With r²SCAN, we obtain for Sn2Al3RhY3 (P-62m) a heat of formation of -0.8 eV atom⁻¹. With TM, we obtain for GaIn5Se3S3 (P3m1) (remark: doubtful: it includes the strain energy of another functional's geometry) a heat of formation of -0.5 eV atom⁻¹. With PET-OMat-S (machine-learned potential), we obtain for Ni2ZrLaGe2 (P-3m1) a heat of formation of -0.8 eV atom⁻¹. Calculations on Ga2In2S3Se3 (R3) with PBEsol yield a heat of formation of -0.5 eV atom⁻¹. Calculations on VGa2Al8 (P-1) with PET-OMAD-S (machine-learned potential) yield a heat of formation of -0.1 eV atom⁻¹. Calculations on SrBaSb2O7 (Amm2) with AM05 (remark: doubtful: it includes the strain energy of another functional's geometry) yield a heat of formation of -1.9 eV atom⁻¹. With r²SCAN, we obtain for ordered HfAl0.5Ga2.5 (Cmmm) a heat of formation of -0.4 eV atom⁻¹. With MACE-MPA-0 (machine-learned potential), we obtain for BaPbRu2O6 (P3m1) a heat of formation of -1.5 eV atom⁻¹.